Computed values

Zn₃HgV₄O₁₄ in C2, monoclinic | hybrid DFT (HSE06) (remark: doubtful: it includes the strain energy of another functional's geometry) | alloy formation enthalpy from the C2/m parent compounds Zn₂V₂O₇ and Hg₂V₂O₇ 4.013 meV/atom